| crystal | case | method | remark | distance from the W solute to the nearest N atom [Å] | distance from the W solute to the nearest Cu atom [Å] | Bader charge on the W solute atom [e] | Hirshfeld magnetic moment of the tungsten solute [μB] | atomic volume of the W solute (Voronoi) [Å³] |
|---|---|---|---|---|---|---|---|---|
| W at the Cu(111)/TiN(111) coincidence interface with N-terminated TiN | most stable site, one solute atom per 0.66 nm², matched at 4:3 surface cells, rotated by 30°, TiN strained by -2.4% and -2.4% | DFT-r2SCAN | an idealized interface, with no sites tried inside the TiN; the two sides sheared, so it depends on the coverage | 1.97 | 2.57 | 1.50 | 0.00 | 10.9 |